First-principles data

| Crystal | Space group | System | Theory | Cleavage energy [J/m2] |
|---|---|---|---|---|
| TlOCl | Pmmn | 2D sheet, 2-layer slab | rVV10 | 0.3 |
| TeAsCl | P63mc | 2D sheet, 2-layer slab | rVV10 | 0.6 |
| hafnium tin sulfide (HfSn2S6) | C2/m | 2D sheet, 2-layer slab | MACE-MPA-0+D3(BJ) (machine-learned potential) | 0.4 |
| In2Sb4Te9 | Cm | 2D sheet, 2-layer slab | MACE-MPA-0+D3(BJ) (machine-learned potential) | 0.5 |
| In4Se3S | Pm | sheet, 2 layers | r2SCAN+D3(BJ) | 0.3 |
| SnZnSSe | P3m1 | 2D sheet, 3-layer slab | DFT (LDA) | 0.3 |